Calculated properties

Crystal & Symmetry & System & Theory & Remark & Result \\
\hline
AbbA BccB AbbA BaaB-stacked 4-layer GaS & - & atomic planes listed from the bottom, A/B/C for anions and a/b/c for cations & optB86b-vdW & not checked against measurements & computed energy gap 1.81 eV \\
In-Zn-O in the amorphous phase (In:Zn at. ratio 2:1) & - & O atom (bonded to 3 In and 1 Zn; 3.25 Å from the defect) at interstitial H (charge +1; as a hydroxyl; nearest metals Zn at 2.4 Å, Zn at 2.5 Å, In at 2.6 Å, Zn at 2.6 Å and Zn at 3.0 Å) & LAK on r2SCAN geometries & such values missed their lab check; a learned potential made the glass & ¹⁷O quadrupole coupling constant (C_Q) 1.50 MHz \\
isolated Ge atom dissolved in sp²-bonded a-BN & - & mean of per-cell minimum-energy sites & PBEsol on r2SCAN geometries & not checked against measurements; the glass is a bond-switching model; the guest binds to a flaw of the glass in some cells & (2+/0) charge transition level above the VBM 0.33 eV \\
β-ZrF$_{4}$(100) surface & - & ligand transfer F* + SOCl2 → Cl* + SOFCl, which hands Cl to a top Zr atom (originally bonded to 6 F), 1.54 nm² supercell & r2SCAN+rVV10 & - & q$_{Bader}$(Zr, reacting atom) at the TS 2.85 e; q$_{Bader}$(F, reacting atom) at the TS -0.68 e; q$_{Bader}$(S, reacting atom) at the TS 1.94 e; q$_{Bader}$(Cl, reacting atom) at the TS -0.55 e \\
hexagonal ruthenium (Ru) & P6$_{3}$/mmc, #194 & pair of substitutional silicon (replacing ruthenium) and interstitial carbon atoms, 96-atom host supercell, defects separated by 2.05 Å, no host atom adjacent to both, 5 ruthenium atoms next to the carbon & DFT-r2SCAN & - & shortest carbon-ruthenium distance 1.99 Å \\
adsorbate-free InP(110) & - & band of the Hf-P stretch of P bonded to Hf and three In (mixed with the symmetric Hf-Cl stretch of Cl bonded to Hf and In; motion of the slab's own bonds; one mode per cell) at the reacting site after the step HfCl4 → HfCl3* + Cl*, 1.5 nm² surface cell & DFT-PBEsol & the product may have lower forms & average length of the stretching bonds 2.480 Å \\
ZrO$_{2}$ on SiO$_{2}$/Si(001) & - & Si dangling bond (backed by two Si and one O) (charge +1; 1.0 Å into the Si from the Si/SiO2 interface at the channel's lower face; nearest its centre are Si at 0.0 Å, O at 1.6 Å and Si at 2.3 Å) in a stack & PBEsol on HSE06 geometries & atoms' shifts narrowly missed their lab check; one small model of the interface & defect-induced initial-state Si 2p binding-energy shift for one atom 4.2 Å from the defect center (lower-valued of 2 site types at that distance) 0.25 eV; defect-induced Si 2p BE shift without final-state effects (one atom 4.2 Å from the defect center, higher signed value of the 2 site types there) 0.34 eV; initial-state O 1s XPS shift produced by the defect at a single atomic site 4.5 Å from its center 0.24 eV \\
β-Si$_{3}$N$_{4}$(0001) functionalized with NH$_{2}$ at 6.0/nm² and NH at 6.0/nm² & - & band of the rock of NH2 bonded to two Si (one mode per cell) at the reacting site before the step N-MoCl4* + NH3 → N-MoCl3(NH2)* + HCl (earlier: MoCl5 binds at N-H and loses Cl as HCl; one surface proton had also moved), 1.5 nm² surface cell & rev-vdW-DF2 & not checked against measurements; less sure, as it couples to atoms that were held & infrared intensity per cell for polarization perpendicular to the surface 6.3 km/mol \\
baddeleyite-type hafnia & - & Nb–N defect pair (NbHf–NO), charge +1, spin 1/2, on the O site with 3 Hf at a mean 2.08 Å, about C1 symmetry, nucleus: Hf with 6 O at 2.04 to 2.24 Å and 1 N at 2.17 Å, 2.17 Å from the atom with the most spin & PBEsol on HSE06 geometries & hardly checked against measurements for such a metal; this charge is never the stable one; the isotropic part lacks core polarization & ¹⁷⁷Hf isotropic hyperfine parameter a$_{iso}$ -14.6 MHz; ¹⁷⁷Hf anisotropic hyperfine parameter b (A∥ = a + 2b) 0.91 MHz \\
c-silicon & - & In–In defect pair (InSi–InSi), total spin moment of 0 μB in the 0 charge state and 1 μB in the -1 charge state & DFT-r2SCAN & from an extrapolated curve; such barriers missed their lab check, and real ones can be far lower & classical e⁻ capture barrier (CCD curve crossing, q$_{initial}$ = 0) 0.00 eV \\
nitrided SiO$_{2}$/Si(001) & - & regular Si-Si bond with added H and OH (charge 0; 1.0 Å into the Si from the interface; nearest its centre are O at 1.0 Å, H at 1.4 Å and Si at 1.5 Å) in a stack & PBEsol on HSE06 geometries & atoms' shifts narrowly missed their lab check; one small model of the interface & initial-state O 1s XPS shift produced by the defect at a single atomic site 5.2 Å from its center 0.03 eV; initial-state Si 2p XPS shift produced by the defect at a single atomic site 5.3 Å from its center -0.03 eV; initial-state Si 2p XPS shift produced by the defect at a single atomic site 5.4 Å from its center -0.08 eV \\
β-gallium(III) oxide & - & vacancy–F defect pair (VGa–FO), Ga site with 4 O neighbours at a mean 1.84 Å and O site with 3 Ga neighbours at a mean 1.91 Å, magnetic moment 1 μ_B at q = -1 and 0 μ_B at q = -2, metastable configuration at q = -2 & DFT-r2SCAN & the host also self-traps holes; such barriers missed their lab check, and real ones can be far lower & Marcus barrier height for hole trapping at the defect with charge -2 0.03 eV \\
bare W(110) surface & - & C atom (in C5H4; bonded to H and 2 C, and to W of the surface; one of 2 alike) of the adsorbed product of the step C5H5* → C5H4* + H* (earlier: Cp is adsorbed alone), surface coverage 0.88 nm⁻² & r2SCAN on r2SCAN+rVV10 geometries & the product may have lower forms & Bader atomic charge q(C) in the electronic ground state -0.17 e; QTAIM charge of C in the presence of the core hole, including the hole's charge -1.28 e; adsorbate's uptake of Bader electrons in response to core ionisation (overstates the charge transfer) 0.77 \\
the aqueous oxidation of the Si-Si bond of SiH(OH)-Si on an edge of a ten-atom cage cut from silicon and capped with H, as on a (100) face (a cluster model of silicon) by ClO⁻ & - & 3 further explicit waters, etchant at 1 mol/L, an alternative to the lowest path found, multistep oxidation & PBE0-D3(BJ)/SMD//B3LYP-D4 & this method missed its lab check; only the oxidant's O transfer was searched, and its Cl transfer may be much faster & Gibbs free energy of activation ΔG‡ at 25 °C for the greatest climb from the reactants or any previously reached minimum 46.3 kJ/mol \\
reaction H2O2* → 2 OH* on Ir(111) precovered with 1.9 (MeCp) per nm² & - & supercell area of 1.61 nm² & RPBE//rev-vdW-DF2 & no saddle was found on the path & ΔE$_{max}$ of the proposed path vs. adsorbed reactant 0.00 eV; energy of the highest point on the proposed reaction path with respect to the isolated adsorbed products 2.26 eV \\
HZO (HfZrO$_{4}$) & Pc, #7 & Y–La defect pair (YHf–LaZr), polar orthorhombic phase, Hf and Zr in alternate (001) planes, charge -1, spin 1/2, about C1 symmetry, nucleus: Y with 7 O at 2.19 to 2.31 Å, part of the defect, 4.5 Å from the atom with the most spin & DFT-HSE06 & this charge is never the stable one; the isotropic part lacks core polarization & smallest-magnitude principal value of the ⁸⁹Y hyperfine tensor -0.02 MHz; intermediate-magnitude principal value of the ⁸⁹Y hyperfine tensor 0.03 MHz; ⁸⁹Y hyperfine A-tensor eigenvalue of largest magnitude -0.09 MHz \\
In adatom on bare WC(0001), W-terminated & - & - & r2SCAN+rVV10 & - & nearest-neighbor W distance at the lowest-energy site 3.05 Å; adsorption height at the most stable site, measured from the clean surface's topmost atom 2.55 Å; net atomic charge from Bader analysis at the most stable site 0.25 e; adatom local spin magnetic moment, magnitude, by Hirshfeld analysis at the energetically most favourable site 0.00 Bohr magnetons \\
aqueous cleavage of the Si-Si bond of SiH(OSiH3)(SiH3)-SiH3 (a cluster model of silicon's native oxide) by water (helped by H3PO4) & - & 3 extra explicit H2O, [etchant] = 1 M, associative pathway & LC-ωPBE-D3(BJ)/SMD//B3LYP-D4 & this method missed its lab check; in ωB97M-V/SMD it lies below a neighboring minimum, so is no barrier from that side & TS3 Gibbs energy vs. free reactants (2 H transfers, 25 °C) 94.6 kJ/mol \\
hexagonal tungsten diselenide (WSe$_{2}$) & P6$_{3}$/mmc, #194 & 2H phase, sheared along [$\bar{1}$2$\bar{1}$0] on (10$\bar{1}$0), remaining stresses zero & r2SCAN+rVV10 & - & E$_{strain}$ at shear strain γ = 1.4% 1.0 meV atom⁻¹; E$_{strain}$ at shear strain γ = 3.5% 6.3 meV atom⁻¹; E$_{strain}$ at shear strain γ = 7% 24.7 meV atom⁻¹; E$_{strain}$ at shear strain γ = 10.5% 53.8 meV atom⁻¹; E$_{strain}$ at shear strain γ = 14% 91.4 meV atom⁻¹; E$_{strain}$ at shear strain γ = 17.5% 134.9 meV atom⁻¹ \\
reaction Si2Cl6* → 2 SiCl3* on Si-terminated tetragonal MoSi2(112) precovered with 16.9 Si per nm² & - & supercell area of 1.24 nm² & rev-vdW-DF2 & the layer has a lower arrangement that the search missed; the surface itself rearranges; counts from the reactant's rearranged layer; a lower path, on which other bonds change too, may exist; DFT didn't follow the whole path & Si–Si distance at the transition state (breaking bond) 2.90 Å; ν$_{imag}$ of the transition state (magnitude, slab frozen) 60 cm⁻¹; transition-state net Bader charge of the adsorbate -0.86 e; zero-point energy contribution to the forward activation barrier -0.05 eV \\
gas-phase dissociative electron attachment e⁻ + GaMe2(hmds) → GaMe(hmds) + CH3⁻ & - & hmds: bis(trimethylsilyl)amido & r2SCAN-D4//ωB97X-D3(BJ) & not checked against measurements & thermodynamic energy threshold E$_{thr}$ at 0 K 3.08 eV \\
bilayer of GaSe-type GaInSe2 (Se-In-Ga-Se from the bottom) on SnSe2 in AbC AccA stacking & - & bottom-up stacking notation, uppercase anions, strained into a commensurate 1×1 cell & r2SCAN+rVV10 & not checked against measurements & interlayer distance between facing atomic planes 3.165 Å; Δφ (electrostatic potential in vacuum, above minus below) 332.5 mV; frequency of the shearing vibration between rigid layers 13.8 cm⁻¹; layer-breathing phonon frequency with the layers treated as rigid 25.1 cm⁻¹; sheet density of electrons donated by the lower layer to the upper layer -1.80 ×10¹² cm⁻² \\
perovskite-phase NaTaO$_{3}$ & - & P21/c film in (111) orientation, strained +2% along both in-plane directions & DFT-PBEsol & not checked against measurements & strain-induced energy change ΔE from the zero-stress state 33.8 meV per formula unit; average biaxial stress (+ tensile, − compressive) 4.9 GPa \\
Ta diffusion along the Σ9 (221)[1$\bar{1}$0] STGB in fcc Rh & - & - & RPBE & the same calculation in r2SCAN missed its lab check & energy penalty for substitutional occupancy by Ta relative to its most stable state there 0.00 eV; substitutional tantalum–rhodium vacancy pair energy relative to the most stable tantalum state there 1.30 eV; E(Ta interstitial or interstitialcy) − E(most stable Ta state there) 1.83 eV \\
In-Zn-O in the amorphous phase (In:Zn at. ratio 1:2) & - & In atom (with a share of the trapped electrons; neighbours O at 2.17, 2.20, 2.26 and 2.29 Å; nearest metal Zn at 2.76 Å; 2.33 Å from the defect) at an O vacancy holding one H (charge -1; as H on metal; the missing O was bonded to 2 In and 2 Zn; nearest metals Zn at 1.9 Å, In at 2.1 Å, In at 2.3 Å, Zn at 2.7 Å and Zn at 3.2 Å) & HSE06 on r2SCAN geometries & such values missed their lab check, which had only other elements; a learned potential made the glass; it may ionize in a larger cell; metals trap two of the electrons, and in HSE06 such forms are almost never as stable as charge +1 & ¹¹⁵In NMR quadrupolar coupling parameter C_Q 309 MHz; electric field gradient asymmetry parameter 0.74 \\
alpha-calcium fluoride & - & interstitial H (H$_{\mathrm{i}}$), total spin moment of 0 μB in the +1 charge state and 1 μB in the 0 charge state & DFT-r2SCAN & one charge is never the lowest (negative U); one vibration describes it poorly; from an extrapolated curve; such values missed their lab check & S (q = 0, from the q = +1 geometry) 150 \\
Ga-Zn-O in the amorphous phase (Ga:Zn at. ratio 1:5) & - & Zn atom (neighbours O at 1.89, 1.90 and 1.91 Å; nearest metal Ga at 2.88 Å; 2.32 Å from the defect) at an O vacancy (charge +2; the missing O was bonded to 1 Ga and 3 Zn; nearest metals Zn at 2.3 Å, Zn at 2.4 Å, Zn at 2.5 Å, Ga at 3.1 Å and Zn at 3.4 Å) & HSE06 on r2SCAN geometries & such values missed their lab check; a learned potential made the glass; includes a lasting rearrangement of the glass & C_Q(⁶⁷Zn) 55.6 MHz; electric field gradient asymmetry parameter 0.19 \\
amorphous Ga-Zn oxide (Ga:Zn = 2:1) & - & Ga atom (bonded to 4 O; 3.63 Å from the defect) at an O vacancy (charge +2; the missing O was bonded to 2 Ga and 2 Zn; nearest metals Ga at 2.1 Å, Ga at 2.3 Å, Zn at 2.4 Å, Zn at 2.7 Å and Ga at 3.6 Å) & LAK on r2SCAN geometries & such values missed their lab check; a learned potential made the glass & ⁷¹Ga quadrupole coupling constant (C_Q) 21.3 MHz \\
the reaction CNH2* → NH2* + C* on Al-terminated NiAl(100) & - & - & RPBE//rev-vdW-DF2 & not checked against measurements & energy of reaction with all species adsorbed separately -2.12 eV \\
In-Ga-O in the amorphous phase (In:Ga at. ratio 1:5) & - & H atom (of a hydroxyl; nearest O at 0.992 and 1.77 Å; its O has Ga at 1.91 Å (which has 4 O), Ga at 1.95 Å (5 O)) at interstitial H (charge +1; as a hydroxyl; nearest metals Ga at 2.3 Å, Ga at 2.5 Å, Ga at 2.6 Å, Ga at 2.7 Å and Ga at 2.9 Å) & DFT-r2SCAN & such values missed their lab check, which had only other elements; a learned potential made the glass & nuclear quadrupole coupling constant C_Q of ²H 0.213 MHz; electric field gradient asymmetry parameter 0.08 \\
Ni2Al3 & P-3m1 & Ca on Ni's site & DFT-r2SCAN & - & Ca Bader charge 1.09 e; μ(Ca) 0 Bohr magnetons; Ω$_{rel}$ 22.3 Å³; shortest calcium-aluminum distance 2.55 Å; shortest calcium-nickel distance 2.89 Å \\
O interstitial at the a-SiO$_{2}$/a-InGaZnO$_{4}$ interface, structural model 2 & - & 4.0 Å into the amorphous InGaZnO4 from interface 2, bonded to 2 In + 1 Zn at charge +1, bonded to 2 In + 1 Zn at charge -2, Fermi level at the VBM of amorphous InGaZnO4, against O2 molecules & DFT-HSE06 & one site in one model; the defect moves or rebonds away from this site; not checked against measurements & formation energy for a defect charge of +1 -0.68 eV; formation energy for a defect charge of 0 0.51 eV \\